Calculations on Ba₃BN₃ in P4/mmm with HSE06 + SOC yield an intrinsic S at 600 K of -354 μV/K. Calculations on the Y-Pt-Bi compound Y₄PtBi in P2₁/m with DFT (r2SCAN) yield a density of states at the Fermi level of 0.44 per eV per atom. With r2SCAN with HSE06 band edges, we obtain for a Ba_Zn center in BaZn₂(PO₄)₂ in P2₁/c (4e site, x = 0.43, y = 0.07, z = 0.71, in the growth limit that most favours the defect) a charge-state +1 formation energy (E_F at the VB maximum) of 0.37 eV and a charge-state 0 formation energy (E_F at the VB maximum) of 1.62 eV. With r2SCAN+rVV10, we obtain for K3Bi2NpTe6 in C2/m a convex hull distance ΔE_hull of 5 meV atom⁻¹. Calculations on holes in the valence band of Bi₂Te₃ (bismuth telluride) in Fmm2 with r2SCAN + SOC (remark: The undoped crystal's own electrons and holes change the coefficient by 10 μV/K or more up to 10¹⁹ per cm³ at 300 K, up to 10²⁰ at 600 K and up to 10²⁰ at 900 K, and the second set's often at heavier doping and lower temperature too. Those values, of which some even have their sign reversed, hang on the gap, and on giving electrons and holes the same relaxation time. r2SCAN usually makes a gap too narrow. HSE06 gives these bands a gap of 0.17 eV) yield a 900 K Seebeck coefficient when doped to 1e+19 carriers per cubic centimeter of -14 μV/K. With DFT (r2SCAN), we obtain for the 193Ir Mössbauer spectrum of La3Ir2PtZn3 in P-62m an Ir quadrupole splitting of 3.07 mm/s, a V_zz at the Ir nucleus of 19.9 ×10²¹ V/m² and an electric field gradient asymmetry η at the iridium nucleus of 0.00. With r2SCAN+rVV10, we obtain for the ZrSi₂(010) (Cmcm)/MgGeN₂(100) (Pna2₁) interface an interface dipole potential step ΔV of 1.03 eV. Calculations on the V-Fe-Pd compound VFe₂Pd₉ in P4/mmm with r2SCAN + SOC yield a local orbital moment on V for spin quantisation along the c axis of 0.016 μB, a local orbital moment on Fe for spin quantisation along the c axis of 0.064 μB, a V orbital moment for magnetization along the a axis of 0.019 μB and a Fe orbital moment for magnetization along the a axis of 0.062 μB. With r2SCAN+rVV10 shifted to the HSE06 gap, we obtain for SrPb₂Se₃ (strontium lead selenide) in Immm an α_dir(589 nm) of 4.4 per μm. Calculations on beta-lithium phosphate with DFT (r2SCAN) yield an rms displacement u_rms of O along [100] at T = 298 K of 0.085 Å, an rms vibrational amplitude of O in the b direction at 298 K of 0.086 Å and a u_rms,∥c(O, 298 K) of 0.086 Å. Calculations on a V_Sb center in Ca₅Al₂Sb₆ (calcium aluminum antimonide) in Pbam (Wyckoff position 4h (0.02, 0.4, 0.5)) with DD-RSH-CAM yield a trap level E_t − E_v (+1/0) of 0.38 eV, a trap depth E_c − E_t (+1/0) of 0.24 eV, a trap level E_t − E_v (0/-1) of 0.47 eV and a trap depth E_c − E_t (0/-1) of 0.15 eV. Calculations on NaLaHgF6 in P3 with DFT (r2SCAN) yield a V_zz at the Hg nucleus of 1.66 ×10²¹ V/m², an electric field gradient asymmetry η at the mercury nucleus of 0.00, an abs(C_Q) for Hg of 15.5 MHz and a highest nuclear quadrupole resonance frequency of mercury of 7.77 MHz. Calculations on the Mössbauer signal from 193Ir nuclei in La₂NiIrO₆ (lanthanum nickel iridium oxide) in P1̄ with DFT (r2SCAN) yield an Ir quadrupole splitting of -4.59 mm/s, a V_zz at the Ir nucleus of -29.4 ×10²¹ V/m² and an electric field gradient asymmetry η at the iridium nucleus of 0.25. With DFT (r2SCAN), we obtain for La₂NiSi (lanthanum nickel silicide) in R3m a V_zz at the Ni nucleus of 8.20 ×10²¹ V/m², an electric field gradient asymmetry η at the nickel nucleus of 0.00, an abs(C_Q) for Ni of 32.1 MHz, a highest nuclear quadrupole resonance frequency of nickel of 16.1 MHz, a V_zz at the Si nucleus of 0.24 ×10²¹ V/m² and an electric field gradient asymmetry η at the silicon nucleus of 0.00. With r2SCAN with HSE06 band edges, we obtain for a V_O center in AgIn(SO₄)₂ in C2/m (most favourable growth environment for this defect, position 4i, (x, y, z) = (0.27, 0, 0.11)) (remark: further charges may be stable) a formation energy (E_F = E_g/2) of 1.03 eV. With r2SCAN+rVV10 with HSE06 band edges, we obtain for I4/mmm Bi2O2Se(112) on Pnma Ca2GeO4(100) a CBO (film − the substrate) of -2.62 eV. With r2SCAN with HSE06 band edges, we obtain for a Pm_Ba center in BaZnAsF in P4/nmm (optimal growth conditions for forming the defect) (remark: further charges may be stable) a formation energy (E_F = E_g/2) of 0.28 eV. Calculations on AgTcO₄F in P1̄ with r2SCAN+rVV10 shifted to the HSE06 gap yield a RI at 589 nm (vibration direction 28° from a) of 2.68, a refractive index at 589 nm for light polarized at 39° to b of 3.62 and a refractive index at 37° from [001] at a wavelength of 589 nm of 4.56. Calculations on the Hf-Pt-Al compound HfPt₅Al in P4/mmm with DFT (r2SCAN) yield a V_zz at the Hf nucleus of -5.92 ×10²¹ V/m², an abs(C_Q) for Hf of 482 MHz and a highest nuclear quadrupole resonance frequency of hafnium of 103 MHz. With r2SCAN + SOC, we obtain for the Ni-Pd-Cu compound Ni₂Pd₄Cu₃ in C2/m an orbital contribution to the Ni magnetic moment with spins oriented along [1 0 −0.59] of 0.075 μB. Calculations on Mg₂CdTe₃ (magnesium cadmium telluride) in Cc with r2SCAN+rVV10 yield a 1D u_rms(Mg) at 298 K of 0.143 Å, a 1D u_rms(Cd) at 298 K of 0.152 Å and a 1D u_rms(Te) at 298 K of 0.131 Å. With r2SCAN+rVV10 shifted to the HSE06 gap, we obtain for Cs2As3 in Fmmm a refractive index n (λ = 589 nm) of 1.60. Calculations on the Au-Al-Sn compound AuAlSn in P4/nmm with DFT (r2SCAN) yield a V_zz at the Au nucleus of 3.69 ×10²¹ V/m², an electric field gradient asymmetry η at the gold nucleus of 0.00, an abs(C_Q) for Au of 48.8 MHz and a highest nuclear quadrupole resonance frequency of gold of 24.4 MHz. Calculations on a N_O center in CaO (calcium oxide) (optimal growth conditions for forming the defect) with r2SCAN with HSE06 band edges yield a charge-state +1 formation energy (E_F at the VB maximum) of 0.18 eV. With DFT (r2SCAN), we obtain for the Mössbauer signal from 193Ir nuclei in Co₂IrSb₆ (cobalt iridium antimonide) in P3̄1m an Ir quadrupole splitting of -0.31 mm/s, a V_zz at the Ir nucleus of -2.04 ×10²¹ V/m² and an electric field gradient asymmetry η at the iridium nucleus of 0.00. With r2SCAN+rVV10 with HSE06 band edges, we obtain for a film of Mg₂NF(001) (I4₁/amd) on PbS(100) (Fm3̄m) (remark: this method missed its lab check) a CBO (film − the substrate) of 1.97 eV. With DFT (r2SCAN), we obtain for Sc2MgHf in R-3m an abs(C_Q) for Mg of 8.74 MHz and a highest nuclear quadrupole resonance frequency of magnesium of 2.62 MHz. With r2SCAN with HSE06 band edges, we obtain for an In_Bi center in Bi₃InMo₂O₁₂ (bismuth indium molybdenum oxide) in C2/c (4e site, x = 0, y = 0.16, z = 0.25, in the growth limit that most favours the defect) a charge-state +1 formation energy (E_F at the VB maximum) of 1.11 eV and a charge-state 0 formation energy (E_F at the VB maximum) of 1.08 eV. Calculations on FeTaO₄ (iron(III) tantalate) in Pnc2 with r2SCAN + SOC yield a Fe orbital moment for magnetization along the a axis of 0.014 μB and an orbital magnetic moment of iron with spins along the b axis of 0.012 μB. With DFT (r2SCAN), we obtain for the V-Co-Al compound VCoAl₂ in P4/mmm a convex hull distance ΔE_hull of 53 meV atom⁻¹. With DFT (r2SCAN), we obtain for SrHf4(AsO4)6 in R-3 (at 300 K) a κ_ph ∥ a of 0.98 W/mK, a κ_L,b of 0.98 W/mK and a κ_L along c of 0.99 W/mK. With DFT (r2SCAN), we obtain for Ba₅Pt₂Ge (barium platinum germanide) in I4/mcm a V_zz at the Pt nucleus of -19.4 ×10²¹ V/m², an electric field gradient asymmetry η at the platinum nucleus of 0.21, a V_zz at the Ge nucleus of -0.43 ×10²¹ V/m², an electric field gradient asymmetry η at the germanium nucleus of 0.00, an abs(C_Q) for Ge of 2.05 MHz and a highest nuclear quadrupole resonance frequency of germanium of 0.342 MHz.